Computed values

## gaseous SnF4(thf)⁺, doublet, in loosely held pieces, cation of: tetrafluoro(tetrahydrofuran)tin
ωB97X-D3(BJ) results
minimum Sn-F distance: 1.865 angstrom
d(Sn–O): 4.247 angstrom